First-principles data

According to r²SCAN, cubic Cu-Zn compound CuZn (space group Pm-3m) (under (112)[-1-11] shear, all other stress components relaxed) has a change in volume when sheared to 1.4% strain of 0.0 %, a change in volume when sheared to 3.5% strain of 0.0 %, a change in volume when sheared to 4.4% strain of 0.0 %, a change in volume when sheared to 5.2% strain of 0.0 %, a change in volume when sheared to 5.7% strain of 0.0 % and a change in volume when sheared to 6.1% strain of 0.0 %.
At the r2SCAN ΔSCF level, Y incorporated on the Al sublattice complexed with a N self-interstitial in aluminum nitride (AlN) (charge -3, atom: N with 5 Al at 2.00 to 2.02 Å, 1 Y at 2.13 Å and 3 N at 2.28 to 2.39 Å, part of the defect) (remark: such values missed their lab check) shows a N 1s binding energy shift with respect to the pristine bulk of -3.52 eV, an initial-state component of the nitrogen 1s XPS chemical shift, referenced to the defect-free host of -3.17 eV and a final-state relaxation contribution to the N 1s BE shift from the perfect-lattice value of -0.35 eV.
According to r2SCAN+rVV10, a single Os adatom on Cu(100) (remark: this method missed its lab check on barriers) has an activation energy for adatom hopping along the easiest direction of 1.015 eV and an exchange diffusion barrier with a surface atom of 0.640 eV.
According to r2SCAN+rVV10, the reaction Al-O + H2 → Al-H + H-O of one molecule with one Al-O bond in HfAl2O5 glass (in the activated complex formed at one typical 1.82 Å bond, where the attacked Al has 5 O ligands and the departing O binds 3 Al at 98° and 132° to that bond) (remark: a learned potential made the glass; other bonds change too; the attacked bond doesn't fully break) has an imaginary-mode wavenumber with the rest of the host held rigid of 639 1/cm, an Al–O distance for the scissile bond (attacked to departing atom) of 2.11 angstrom, a distance between the attacked Al and the attacking H of the molecule of 1.72 angstrom, a H–H separation between the attacking and transferring atoms of the molecule of 1.15 angstrom and a distance d(O–H) between the leaving and transferred atoms of 1.13 angstrom.
At the HSE06 level, As incorporated on the Si sublattice complexed with vanadium incorporated on the Si sublattice in 4H-SiC (space group P6_3mc) (4H polytype, charge 0, spin 1, on the hexagonal site of Si and the quasi-cubic site of Si, about Cs symmetry, nucleus: Si with 4 C at 1.84 to 1.90 Å, 3.09 Å from the atom with the most spin, mean of 2 alike) shows a local spin population from Voronoi analysis of 0.009 electrons, an atomic s spin population ρ_s (PAW sphere) of 0.003 electrons, a site-projected net spin of p character (PAW sphere) of 0.004 electrons and a d-orbital spin population in the atom's PAW sphere of -0.001 electrons.
According to r2SCAN ΔSCF on r2SCAN+rVV10 geometries, an O atom (in ClHOSb; bonded to H and Sb; accepting an H bond from O, donating an H bond to O) of the adsorbed product of the step O-SbCl2* + H2O → O-SbCl(OH)* + HCl (earlier: SbCl3 binds at O-H and loses Cl as HCl) on α-cristobalite SiO2(101) with 4.9 single silanols per nm² (coverage 0.61 per nm²) (remark: not checked against measurements; the product may have lower forms; less sure, as electrons probably drifted into a level that the hole pulls down) has an O 1s BE shift from O with 2 bonded H neighbors in H2O vapor of -1.99 eV and a final-state effect on the O 1s core-electron binding energy shift from O bonded to 2 H in gaseous H2O of -2.78 eV.
According to HISS, Mo incorporated on the In sublattice complexed with an In vacancy in bixbyite In2O3 (6-fold O-coordinated In site (mean distance 2.19 Å) and 6-fold O-coordinated In site (mean distance 2.19 Å), total magnetic moment 0 μB for q = +2 and 1 μB for q = +1, metastable configuration for q = +1) (remark: one charge is never the lowest (negative U); the host also self-traps holes; such values missed their lab check) has a PL band width W(0 K) for hole capture by the +1 state of 0.46 eV.
At the r²SCAN level, an O atom (bonded to 1 In and 3 Zn; 3.49 Å from the defect) at an O vacancy holding one H (charge +1; as H on metal; the missing O was bonded to 2 In and 2 Zn; nearest metals Zn at 2.0 Å, In at 2.2 Å, Zn at 2.3 Å, In at 2.4 Å and In at 2.8 Å) in amorphous In-Zn oxide (In:Zn = 1:5) (remark: not checked against measurements; a learned potential made the glass; without the cell's charged background, about 0.2 eV higher per unit of positive charge; with the core hole its sign may differ) shows an initial-state O 1s core-level shift (CLS) from the mean O binding energy in the defect-free film of 0.02 eV and a ΔE_B(O 1s, initial state) with respect to the same site in the defect-free cell of 0.02 eV.
At the RPBE on r2SCAN+rVV10 geometries level, the short-circuited Mo(110)/Pca2_1-Hf0.5Zr0.5O2(001)/Mo(110) heterostructure (8 cation planes thick, ordered alloy, bcc Mo strained to fit the film, abrupt single-domain model, polarization counted from cubic fluorite, with Mo in place of all the outermost cations and 1 O added for each outermost cation at its top interface, polarized away from the top interface) (remark: the same calculation in HSE06 missed its lab check; sensitive to spin; the film became distorted at an interface) shows a Schottky barrier for electrons Φ_Bn (P away from the contact) of 2.44 eV, a Φ_n (P pointing toward the interface) of 1.25 eV, a p-type SBH (polarization away from the interface) of 1.73 eV and a hole barrier Φ_h at the interface with positive bound polarization charge of 2.92 eV.
At the optB86b-vdW on r2SCAN geometries level, vacancy-mediated Re diffusion in orthorhombic zirconium silicide (ZrSi2) (space group Cmcm) (on Zr's site, paired with a Zr vacancy, axes c < a < b) (remark: the same calculation in r2SCAN missed its lab check; an upper bound) shows an extrinsic diffusion activation energy (fixed vacancy concentration) of 3.65 eV.
According to HSE06, Hf incorporated on the Zr sublattice in tetragonal zirconium oxide (ZrO2) (space group P4_2/nmc) (remark: a further charge may be stable) has an only stable charge state q of 0.00 e.
According to r²SCAN, an O atom (bonded to 2 In and 1 Zn; to 3 In and 1 Zn without the defect; 2.91 Å from the defect) at an O vacancy holding two H (charge +2; as one H on metal and a hydroxyl; the missing O was bonded to 1 In and 3 Zn; nearest metals In at 1.9 Å, Zn at 2.2 Å, Zn at 2.2 Å, Zn at 2.3 Å and In at 3.3 Å) in amorphous In-Zn oxide (In:Zn = 1:3) (remark: not checked against measurements; a learned potential made the glass; without the cell's charged background, about 0.2 eV higher per unit of positive charge; with the core hole its sign may differ) has an initial-state O 1s core-level shift (CLS) from the mean O binding energy in the defect-free film of 0.17 eV and a ΔE_B(O 1s, initial state) with respect to the same site in the defect-free cell of 0.53 eV.